compound  symmetry  case  functional  remark  result
Ti2N  P42/mnm  Al on Ti's site  DFT (r2SCAN)  -  magnetic moment of Al 0.0 μB; relaxation volume -1.8 Å³; shortest Al-N distance 2.02 Å
the aqueous cleavage of the Si-N bond of Si(CH2SiH3)(OH)2-NHSiH3 (a cluster model of SiCN) by water  -  3 further explicit waters, in pure water, direct path with no adduct  ωB97M-V/SMD//B3LYP-D4  this method missed its lab check; ωB97M-V's Si-N barriers are far below those from measured etch rates  Gibbs energy barrier at 25 °C (largest rise from the reactants or any minimum reached first) 94.2 kJ/mol; log10 of the Eyring rate per bond in s⁻¹ (25 °C, in pure water) -3.7
InGaZnO4 (IGZO)  P2/m  Zn_In defect, ordered cations, ground-state configuration in each charge state  hybrid DFT (HSE06)  not checked against measurements  change in formation energy at a hydrostatic volume change of -1.5% (charge -1, Fermi level at the valence band top) -78 meV; change in formation energy at a hydrostatic volume change of +1.5% (charge -1, Fermi level at the valence band top) 71 meV; change in formation energy at -2% biaxial strain in the (001) plane (charge -1, Fermi level at the valence band top) -106 meV; change in formation energy at +2% biaxial strain in the (001) plane (charge -1, Fermi level at the valence band top) 32 meV; change in formation energy at -1% strain under uniaxial stress along [100] (charge -1, Fermi level at the valence band top) -28 meV; change in formation energy at +1% strain under uniaxial stress along [100] (charge -1, Fermi level at the valence band top) 24 meV
hydrogen-passivated Si0.5Ge0.5(100)-2×1 surface with a single H bonded to every dimer atom  -  etch step (*GeH)(*Si)2SiH + H2O(g) → (*Si)2SiH(OH) + *GeH2 (H2O breaking the Si-Ge dimer bond), silicon atom with starting bonds of 1.49 Å to hydrogen, 2.35 and 2.36 Å to silicon and 2.46 Å to germanium, losing the 2.46 Å bond, 1.22 nm² simulation cell  HSE06-D3(BJ)//r2SCAN+rVV10  not checked against measurements; one random arrangement of the alloy  adsorption energy before reaction (negative if bound) -0.18 eV; reaction energy (from the separated reactants to the product) -0.62 eV